Computed values

amorphous In-Zn-O with In:Zn = 1:3, In atom (bonded to 5 O; 3.70 Å from the defect) at an O vacancy holding one H (charge -1; as H on metal; the missing O was bonded to 1 In and 3 Zn; nearest metals Zn at 1.5 Å, Zn at 2.0 Å, Zn at 2.1 Å, In at 2.1 Å and In at 3.5 Å) by LAK on r2SCAN geometries (remark: such values missed their lab check, which had only other elements; a learned potential made the glass; it may ionize in a larger cell; metals trap two of the electrons, and in HSE06 such forms are almost never as stable as charge +1) => ¹¹⁵In NQCC (C_Q) -161 MHz
non-crystalline SiO2 carrying 4.1 OH per nm² of surface, O atom (in C3H6O; bonded to C, and to Si of the surface; accepting an H bond from O) of reacted acetone (inserted into a surface Si-O bond), surface coverage 0.69 nm⁻² by HSE06 ΔSCF on r2SCAN+rVV10 geometries (remark: not checked against measurements; one small patch, and a learned potential made the glass; the surface is metastable, as it has a lower form; other products may be lower) => core-level O 1s binding-energy shift (relative to O bonded to C in gaseous acetone) 0.62 eV
aqueous [Cu(C5H8NO2)(H2O)], distorted T-shaped, singlet, ligand bound by 1 amine N and 1 carboxyl O; ligand, in any protonation state: L-prolinate by ωB97M-V/SMD//B3LYP-D4 with no outer waters => Cu IAO atomic charge 0.72 e, intrinsic atomic orbital charge on the L-prolinate ligand -0.82 e, q_IAO(H2O ligand) 0.10 e, most positive H atomic charge (IAO) 0.441 e
gaseous Se(vinyl)Cl⁻, doublet, anion of: chloro(vinyl)selenium by ωB97X-D3(BJ) => r(Se-C) (center to ligand) 1.880 Å, R_Se–Cl 2.789 Å, C–Se–Cl valence angle 87 degrees
CH2NC adsorbed on CsCl-type RuSi(110) with Ru/Si termination by rev-vdW-DF2 => nearest surface Si distance from adsorbate C 1.85 Å, nearest surface Ru distance from adsorbate C 2.04 Å, nearest surface Ru distance from adsorbate N 2.12 Å, longest intra-adsorbate C-N bond length 1.35 Å, adsorbate C–H bond length 1.09 Å
electron-impact fragmentation of MoF3Cl gas into the cation MoF2Cl⁺ and the atomic anion F⁻ by PBE0-D3(BJ)//ωB97X-D3(BJ) (remark: not checked against measurements) => thermochemical threshold E_th(0 K) 10.52 eV
gaseous Ru(allyl)I(CO)2⁺, doublet, cation of: (allyl)dicarbonyliodoruthenium by ωB97X-D3(BJ) => Hirshfeld charge of the ruthenium atom 0.41 e, allyl ligand charge (Hirshfeld) 0.22 e, Hirshfeld charge of the iodine atom 0.15 e, lowest carbonyl ligand Hirshfeld charge q(CO) 0.09 e, highest Hirshfeld charge on any carbonyl ligand 0.13 e, Hirshfeld spin population ρ_spin(Ru) 0.30
elementary step cyclo[CH(CH2CH3)CH2CH2CH2CH2]* → cyclo[C(CH2CH3)CH2CH2CH2CH2]* + H* on the Mo(110) surface by r2SCAN+rVV10//rev-vdW-DF2 (remark: the same calculation in rev-vdW-DF2 missed its lab check) => E_a from the adsorbed reactant 0.78 eV, transition-state energy relative to the gas-phase reactant -0.11 eV
amorphous InGaZnO4 with 6.9 OH per nm², surface Ga atom (bonded to 3 O, and to Br of the adsorbate; 1.1 Å below the adsorbate-free surface's top heavy atom) beside reacted HBr (split into Br (on Ga) and H (on O)), coverage 0.86 per nm² by r2SCAN ΔSCF on r2SCAN+rVV10 geometries (remark: its lab check passed, but had no case like this; one small patch, and a learned potential made the glass; the surface is metastable, as it has a lower form; other products may be lower) => Ga 2p3/2 relative binding energy (substrate line set to zero) 0.73 eV, initial-state term of ΔE_B(Ga 2p3/2) relative to the substrate line 0.50 eV, final-state (screening) contribution to the Ga 2p3/2 binding energy shift from the substrate line 0.23 eV
gas-phase dissociative ionization e⁻ + InBr3(py) → InBr3 + pyridine⁺ + 2 e⁻, py: pyridine by PBE0-D3(BJ)//ωB97X-D3(BJ) (remark: not checked against measurements) => thermochemical threshold E_th(0 K) 10.25 eV
amorphous In-Ga-Zn oxide (In:Ga:Zn = 3:1:1), Zn atom (bonded to 4 O; 3.83 Å from the defect) at interstitial H (charge +1; as a hydroxyl; nearest metals In at 2.6 Å, In at 2.6 Å, In at 3.0 Å, Ga at 3.2 Å and In at 3.8 Å) by r²SCAN (remark: not checked against measurements; a learned potential made the glass; without the cell's charged background, about 0.2 eV higher per unit of positive charge; with the core hole its sign may differ) => initial-state Zn 1s core-level binding energy shift relative to the Zn average in the defect-free film -0.30 eV, initial-state Zn 1s core-level binding energy shift relative to the same atom in the defect-free structure 0.14 eV
pristine Ru(0001), reaction Ru(EtCp)2 → C14H17Ru* + H* (by C-H scission; Ru(EtCp)2 = bis(ethylcyclopentadienyl)ruthenium) at a full inhibitor layer of pentanenitrile (bound by BuCN → C5H8N* + ½ H2; 2.5 per nm²), 1.57 nm² periodic slab, gas held at 10 Pa by transition-state theory on optB88-vdW//r2SCAN+rVV10 (remark: not checked against measurements; an unconfirmed saddle; with estimated vibrations) => Arrhenius activation energy for reaction from the adsorbed state (250 °C) 0.75 eV, common logarithm of the forward reaction rate coefficient (per second, from the adsorbed state) at 250 °C 5.6, log10(k_−1/s⁻¹) for the reverse step at 250 °C 10.3, log10 of the reactive sticking probability at 250 °C -3.5
Cr + In system (two neutral atoms in free space), most stable electronic state found within the spin-unrestricted approach by scalar-relativistic r2SCAN => expectation value of the S² operator with the atoms 2 Å apart 9.32, expectation value of the S² operator with the atoms 2.2 Å apart 9.44, expectation value of the S² operator with the atoms 2.4 Å apart 8.83, expectation value of the S² operator with the atoms 2.6 Å apart 8.91
vanadium mononitride (space group P-6m2, No. 187), ruthenium diffusion via vacancies, N-site substitutional–vacancy pair, vacancy also on the N site by r²SCAN (remark: not checked against measurements; an upper bound; a lower path may be missing; activation energies built on it missed their lab check) => E_m in the (001) plane 3.74 eV
Si0.5Ge0.5(100)-(2×1), with one H on each dimer atom, reaction Ge-H* + SiH2Cl2 → Ge-Cl* + SiH3Cl, 1.22 nm² cell, gas at 10 Pa by transition-state theory on rev-vdW-DF2//r2SCAN+rVV10 (remark: this method missed its lab check on sticking probabilities; one random arrangement of the alloy) => Arrhenius activation energy for reaction from the adsorbed state (250 °C) 1.18 eV, common logarithm of the forward reaction rate coefficient (per second, from the adsorbed state) at 250 °C 0.9, log10(k_−1/s⁻¹) for the reverse step at 250 °C 2.0, log10 of the reactive sticking probability at 250 °C -13.0
fluorinated monoclinic HfO2(001), with 7.6 bridging F per nm², recoil ejection of Hf from the surface, kick along the outward normal to the Hf atom, which has 4 Hf-O and 2 Hf-F bonds to the surface and lies 1.13 Å below the highest atom, 1.06 nm² cell at 0 K, one trajectory after a recoil of 17.35 eV by r2SCAN molecular dynamics (remark: may be off, as the trajectory didn't conserve energy well) => vertical rise Δz of Hf at 13.72 fs 0.58 Å, vertical rise Δz of Hf at 25.44 fs 1.02 Å, vertical rise Δz of Hf at 41.09 fs 1.55 Å, vertical rise Δz of Hf at 58.63 fs 2.08 Å, vertical rise Δz of Hf at 76.63 fs 2.53 Å, vertical rise Δz of Hf at 103.55 fs 3.03 Å
gas-phase dissociative electron attachment e⁻ + AlH2Ph → AlH2⁻ + Ph by CCSD(T)//ωB97X-D3(BJ) (remark: not checked against measurements) => thermochemical threshold E_th(0 K) 2.90 eV
sublimation Sn2(OiPr)2Cl2(s) → Sn2(OiPr)2Cl2(g), molecular solid, P21/c, 2 f.u. per primitive cell by PBE0-D4//rev-vdW-DF2 (remark: the same calculation in rev-vdW-DF2 missed its lab check on differences between like compounds; the molecule's bonding changes as it leaves the crystal) => energy of sublimation in the static-lattice approximation 134.6 kJ mol⁻¹, ΔH_sub(298 K) 130.0 kJ mol⁻¹, change in D4 dispersion energy on sublimation (static, gas minus crystal) 117.4 kJ mol⁻¹
ditungsten nitride (space group I4_1/amd, No. 141), Ta_i migration by r²SCAN => Bader charge on Ta at the saddle point 0.94 e, Ta magnetic moment at the saddle point 0.0 μ_B, saddle-point relaxation volume 28.6 Å^3, shortest Ta-N interatomic distance at the saddle point 2.11 Å, shortest Ta-W interatomic distance at the saddle point 2.30 Å
interstitial fluorine in amorphous indium gallium zinc oxide (In:Ga:Zn = 2:3:1), fluoride when the charge is -1, with F bonds of 2.06 Å to Ga, 2.16 Å to In and 2.27 Å to a second Ga, Fermi level at the CB minimum, μ_F taken from ½F2 by DD-PBE0 (remark: a learned potential made the glass; not checked against measurements; one site in one model) => energy of formation for charge state -1 -3.83 eV
the gas-phase silylation Al(CH3CH(CH3)O)(CH3)2 + Si2H6 → Al(CH3CH(CH3)O)(SiH3)(CH3) + SiH3CH3 by r2SCAN-D4//ωB97X-D3(BJ) (remark: not checked against measurements) => 298 K reaction enthalpy 3.1 kJ mol⁻¹
gaseous MoCpCl(CO), name: carbonylchloro(cyclopentadienyl)molybdenum by binary-encounter-Bethe (BEB) theory on Hartree-Fock orbitals with an ωB97M-V threshold (remark: not checked against measurements; Hartree-Fock's electronic state may differ from DFT's) => Maxwellian EII rate coefficient at kT_e = 2 eV 7.6e-16 m³/s, Maxwellian EII rate coefficient at kT_e = 3 eV 5.1e-15 m³/s, Maxwellian EII rate coefficient at kT_e = 5 eV 2.9e-14 m³/s, Maxwellian EII rate coefficient at kT_e = 10 eV 1.4e-13 m³/s
reactant complex (RC) for AlCl3 + HN(CH3)2 → Al(N(CH3)2)Cl2 + HCl (protolysis, gas phase), multiplicity = 1 by ωB97M-V//ωB97X-D3(BJ) (remark: not checked against measurements) => ΔH_298 with respect to the isolated reactants -181.6 kJ mol⁻¹
diamond cubic Si (space group Fd-3m), interstitial H next to interstitial O, net spin 0 μB at charge +1 and 1 μB at charge 0 by DD-r2SCAN (remark: one charge is never the lowest (negative U)) => (0/+) charge transition level above the VBM 0.89 eV, donor ionization energy (0/+) 0.26 eV
interstitial hydrogen in amorphous indium gallium zinc oxide (In:Ga:Zn = 2:1:1), site-averaged, O coordination: 2 In + 1 Ga + 1 Zn by r²SCAN (remark: a learned potential made the glass; not checked against measurements) => energy referenced to the average over O sites, charge +1 0.22 eV
hydroxylated bixbyite In2O3(111) (3.4 bridging OH nm⁻²), reaction O-H* + MoO2Cl2 → O-MoO2Cl* + HCl (first ligand exchange), cell cross-section 1.78 nm² parallel to the surface by r2SCAN+rVV10 (remark: not checked against measurements; a more strongly bound state lies off this path) => adsorption energy before reaction, E(adsorbed) − E(separated) -2.05 eV
the aqueous cleavage of the Si-N bond of Si(NH2)3-NH2 (a cluster model of silicon nitride) by acid hydrolysis with H3O⁺, 3 further explicit waters, etchant at 1 mol/L, associative path by ωB97M-V/SMD//B3LYP-D4 (remark: this method missed its lab check) => Gibbs free energy change from the separated reactants to the product complex at 25 °C -132.9 kJ mol⁻¹
amorphous form of Ga2O3, H atom (of a hydroxyl; nearest O at 0.981 and 1.54 Å; its O has Ga at 1.93 Å (which has 5 O), Ga at 1.96 Å (5 O)) at interstitial H (charge -1; as a hydroxyl; nearest metals Ga at 2.4 Å, Ga at 2.5 Å, Ga at 2.5 Å, Ga at 2.6 Å and Ga at 2.7 Å) by LAK on r2SCAN geometries (remark: such values missed their lab check, which had only other elements; a learned potential made the glass; metals trap two of the electrons, and in HSE06 such forms are almost never as stable as charge +1; includes a lasting rearrangement of the glass) => ²H quadrupole coupling constant C_Q 0.221 MHz, quadrupolar asymmetry parameter η_Q 0.04
Co(iPr-amd)2/purge/Si2H6/purge thermal ALD process for CoSi2 on CoSi2(111) (Si termination), doses: 10 Pa for 2 s then 100 Pa for 10 s, with 5 s purges, iPr-amd: N,N'-diisopropylacetamidinate by a mean-field microkinetic model on optB88-vdW//rev-vdW-DF2 (worse than guessing on published processes) (remark: this model missed its lab check; growth from the precursor alone may be false; the precursor already loosens a ligand as it lands; the model has no sink for the precursor's carbon, so any that stays limits growth; saturation is unsure, as dense layers rebuild the surface; no growth of CoSi2, with solid SiC favoured; that may be false, as this functional puts deposition too far uphill; not yet steady) => net number of Co atoms deposited per unit area per cycle at 100 °C 0.00 atoms/nm², net number of Si atoms deposited per unit area per cycle at 100 °C 0.010 atoms/nm²
CO on W(110) bearing a (2×1) half layer of O at threefold sites, non-dissociative adsorption, θ = 0.88 nm⁻² by r2SCAN+rVV10 => net Bader charge of the adsorbate -0.44 e, change in surface work function due to the adsorbate 0.23 eV
amorphous Si3N4 with 4.3 NH2 and 4.3 NH per nm², full inhibitor layer of 1-octanethiol (bound by OctSH + NH2* → C8H17S* + NH3), 1.16 nm² cell, 3.4 molecules per nm² by rev-vdW-DF2//r2SCAN+rVV10 (remark: r2SCAN+rVV10 missed its lab check on layers' densities and losses; one patch of a glass that a learned potential made; the slab has a lower form; this layer may not form) => mean reaction energy per molecule -0.52 eV, adsorption reaction energy of the weakest-bound molecule in the layer (negative = exothermic) -0.55 eV
amorphous carbon-doped silicon oxide (SiCOH) with a methyl/Si molar ratio of one third (represented by Si30C10O55H30), one HF molecule, most stable site in a single supercell, center 2.34 Å from the nearest unperturbed host atom, shortest guest–host distance d(H–O) = 1.63 Å by rev-vdW-DF2 on r2SCAN+rVV10 geometries (remark: not checked against measurements; the glass is a bond-switching model) => insertion energy (from the gas phase, negative when bound) -0.54 eV